First-principles data

According to r2SCAN meta-GGA, tetragonal Zn6PtPd (space group P4/mmm, No. 123) has a stiffness coefficient c11 of 169 GPa, a stiffness coefficient c12 of 120 GPa, a stiffness coefficient c13 of 128 GPa, a stiffness coefficient c33 of 165 GPa, a stiffness coefficient c44 of 70.1 GPa and a stiffness coefficient c66 of 64.5 GPa.
At the r2SCAN meta-GGA level, trigonal Ga9As8N (space group P31m, No. 157) shows a stiffness coefficient c11 of 153 GPa, a stiffness coefficient c12 of 44.9 GPa, a stiffness coefficient c13 of 35.6 GPa, a stiffness coefficient c33 of 165 GPa, a stiffness coefficient c44 of 44.4 GPa and a stiffness coefficient c15 of -13.8 GPa.
According to r2SCAN meta-GGA, monoclinic V2Ba2Te2O11 (space group P2_1/m, No. 11) has a stiffness coefficient c46 of 0.2 GPa.
According to r2SCAN+U, triclinic VSc2ZnO6 (space group P1, No. 1) has a stiffness coefficient c45 of 6.1 GPa, a stiffness coefficient c46 of 1.3 GPa and a stiffness coefficient c56 of -13.1 GPa.
According to r2SCAN+rVV10, monoclinic Sr6Te5 (space group C2/m, No. 12) has a stiffness coefficient c44 of 24.6 GPa, a stiffness coefficient c55 of 25.6 GPa, a stiffness coefficient c66 of 19.5 GPa, a stiffness coefficient c15 of -7.9 GPa, a stiffness coefficient c25 of 7.2 GPa and a stiffness coefficient c35 of -0.1 GPa.
At the r2SCAN meta-GGA level, orthorhombic AgCu5Y6 (space group Cmmm, No. 65) shows a stiffness coefficient c11 of 123 GPa, a stiffness coefficient c12 of 50.5 GPa, a stiffness coefficient c13 of 49.6 GPa, a stiffness coefficient c22 of 123 GPa, a stiffness coefficient c23 of 49.4 GPa and a stiffness coefficient c33 of 124 GPa.
At the r2SCAN meta-GGA level, orthorhombic aluminium magnesium boride shows a stiffness coefficient c44 of 156 GPa, a stiffness coefficient c55 of 242 GPa and a stiffness coefficient c66 of 183 GPa.
According to r2SCAN+rVV10, triclinic C12H9CdN3O4 (space group P-1, No. 2) has a stiffness coefficient c11 of 26.8 GPa, a stiffness coefficient c12 of 12.9 GPa, a stiffness coefficient c13 of 10.4 GPa, a stiffness coefficient c22 of 37.0 GPa, a stiffness coefficient c23 of 14.6 GPa and a stiffness coefficient c33 of 32.5 GPa.
According to r2SCAN meta-GGA, monoclinic GaNi2Mg2 (space group C2/c, No. 15) has a stiffness coefficient c46 of -1.6 GPa.
According to r2SCAN meta-GGA, monoclinic LiKN2H4S2O6 (space group P2_1, No. 4) has a stiffness coefficient c46 of -1.7 GPa.
According to r2SCAN+U, rhombohedral WCoMg2O6 (space group R3, No. 146) has a stiffness coefficient c15 of 0.2 GPa.
According to r2SCAN+rVV10, tetragonal Bi2Eu4O (space group I4/mmm, No. 139) has a stiffness coefficient c11 of 99.5 GPa, a stiffness coefficient c12 of 24.4 GPa, a stiffness coefficient c13 of 24.3 GPa, a stiffness coefficient c33 of 86.3 GPa, a stiffness coefficient c44 of 22.0 GPa and a stiffness coefficient c66 of 37.4 GPa.
According to r2SCAN meta-GGA, monoclinic cesium magnesium phosphate (space group P2_1/c, No. 14) has a stiffness coefficient c11 of 84.7 GPa, a stiffness coefficient c12 of 32.7 GPa, a stiffness coefficient c13 of 29.3 GPa, a stiffness coefficient c22 of 43.4 GPa, a stiffness coefficient c23 of 32.0 GPa and a stiffness coefficient c33 of 66.3 GPa.
At the r2SCAN+U level, Cu3MnO6 (space group P21/c) shows a stiffness coefficient c46 of 14.6 GPa.
At the r2SCAN+rVV10 level, C5H9N3S (space group P-1) shows a stiffness coefficient c11 of 28.3 GPa, a stiffness coefficient c12 of 14.6 GPa, a stiffness coefficient c13 of 9.6 GPa, a stiffness coefficient c22 of 36.8 GPa, a stiffness coefficient c23 of 7.0 GPa and a stiffness coefficient c33 of 14.8 GPa.
According to r2SCAN+rVV10, trigonal Mn8CaS16 (space group P-3m1, No. 164) has a stiffness coefficient c11 of 130 GPa, a stiffness coefficient c12 of 33.0 GPa, a stiffness coefficient c13 of 20.8 GPa, a stiffness coefficient c33 of 49.3 GPa, a stiffness coefficient c44 of 16.4 GPa and a stiffness coefficient c14 of -1.0 GPa.
According to r2SCAN meta-GGA, NbON (space group P1) has a stiffness coefficient c11 of 413 GPa, a stiffness coefficient c12 of 138 GPa, a stiffness coefficient c13 of 170 GPa, a stiffness coefficient c22 of 431 GPa, a stiffness coefficient c23 of 162 GPa and a stiffness coefficient c33 of 493 GPa.
At the r2SCAN meta-GGA level, tetragonal AlAg2Y3 (space group P4/mmm, No. 123) shows a stiffness coefficient c11 of 102 GPa, a stiffness coefficient c12 of 51.2 GPa, a stiffness coefficient c13 of 55.8 GPa, a stiffness coefficient c33 of 103 GPa, a stiffness coefficient c44 of 41.4 GPa and a stiffness coefficient c66 of 45.0 GPa.
At the r2SCAN meta-GGA level, monoclinic Pd2Ni2TiZrHfAs4 (space group Pm, No. 6) shows a stiffness coefficient c44 of 70.5 GPa, a stiffness coefficient c55 of 47.9 GPa, a stiffness coefficient c66 of 70.9 GPa, a stiffness coefficient c15 of 3.6 GPa, a stiffness coefficient c25 of 1.5 GPa and a stiffness coefficient c35 of 3.8 GPa.
At the r2SCAN+U level, trigonal FeZnAgF6 (space group P-31c, No. 163) shows a stiffness coefficient c11 of 111 GPa, a stiffness coefficient c12 of 69.7 GPa, a stiffness coefficient c13 of 39.8 GPa, a stiffness coefficient c33 of 46.2 GPa, a stiffness coefficient c44 of 14.5 GPa and a stiffness coefficient c15 of 6.0 GPa.
At the r2SCAN meta-GGA level, V2Pd9Zn (space group P4/mmm) shows a stiffness coefficient c11 of 231 GPa, a stiffness coefficient c12 of 159 GPa, a stiffness coefficient c13 of 152 GPa, a stiffness coefficient c33 of 224 GPa, a stiffness coefficient c44 of 97.2 GPa and a stiffness coefficient c66 of 104 GPa.
According to r2SCAN+rVV10, tetragonal lanthanum ditelluride (space group P4/nmm, No. 129) has a stiffness coefficient c11 of 93.5 GPa, a stiffness coefficient c12 of 54.7 GPa, a stiffness coefficient c13 of 31.6 GPa, a stiffness coefficient c33 of 105 GPa, a stiffness coefficient c44 of 27.9 GPa and a stiffness coefficient c66 of 29.4 GPa.
At the r2SCAN meta-GGA level, orthorhombic Cu2IrZr3 (space group Cmmm, No. 65) shows a stiffness coefficient c11 of 208 GPa, a stiffness coefficient c12 of 97.1 GPa, a stiffness coefficient c13 of 135 GPa, a stiffness coefficient c22 of 176 GPa, a stiffness coefficient c23 of 126 GPa and a stiffness coefficient c33 of 192 GPa.
According to r2SCAN meta-GGA, orthorhombic Rh3BiO6 (space group Cmmm, No. 65) has a stiffness coefficient c44 of 59.6 GPa, a stiffness coefficient c55 of 67.3 GPa and a stiffness coefficient c66 of 124 GPa.
At the r2SCAN meta-GGA level, rhombohedral Zn12Cu5Zr2 (space group R-3m, No. 166) shows a stiffness coefficient c11 of 212 GPa, a stiffness coefficient c12 of 90.9 GPa, a stiffness coefficient c13 of 69.7 GPa, a stiffness coefficient c33 of 222 GPa, a stiffness coefficient c44 of 57.5 GPa and a stiffness coefficient c14 of -2.7 GPa.
At the r2SCAN meta-GGA level, trigonal Bi2LaLi3 (space group P-3m1, No. 164) shows a stiffness coefficient c11 of 84.4 GPa, a stiffness coefficient c12 of 14.9 GPa, a stiffness coefficient c13 of 18.2 GPa, a stiffness coefficient c33 of 79.9 GPa, a stiffness coefficient c44 of 29.4 GPa and a stiffness coefficient c14 of -15.2 GPa.
According to r2SCAN meta-GGA, Rh2ZrAl (space group Fm-3m) (remark: elastically unstable) has a stiffness coefficient c11 of 120 GPa, a stiffness coefficient c12 of 234 GPa and a stiffness coefficient c44 of 76.4 GPa.
According to r2SCAN+rVV10, orthorhombic C7H14Br2O3 (space group Pmn2_1, No. 31) has a stiffness coefficient c11 of 20.0 GPa, a stiffness coefficient c12 of 3.8 GPa, a stiffness coefficient c13 of 7.7 GPa, a stiffness coefficient c22 of 23.6 GPa, a stiffness coefficient c23 of 5.9 GPa and a stiffness coefficient c33 of 13.2 GPa.
According to r2SCAN+rVV10, monoclinic C11H10AgN3O3 (space group P2/c, No. 13) has a stiffness coefficient c11 of 31.7 GPa, a stiffness coefficient c12 of 17.0 GPa, a stiffness coefficient c13 of 12.9 GPa, a stiffness coefficient c22 of 24.0 GPa, a stiffness coefficient c23 of 11.2 GPa and a stiffness coefficient c33 of 30.5 GPa.
At the r2SCAN meta-GGA level, triclinic Ru15Sr16O48 (space group P-1, No. 2) shows a stiffness coefficient c44 of 72.4 GPa, a stiffness coefficient c55 of 72.5 GPa, a stiffness coefficient c66 of 68.8 GPa, a stiffness coefficient c14 of 1.1 GPa, a stiffness coefficient c15 of -1.3 GPa and a stiffness coefficient c16 of -1.1 GPa.
According to r2SCAN+rVV10, monoclinic Al2CaSr2As4 (space group C2/m, No. 12) has a stiffness coefficient c46 of -1.5 GPa.
At the r2SCAN+rVV10 level, Cu2(NO3)4·5H2O (space group C2/c) shows a stiffness coefficient c46 of -0.6 GPa.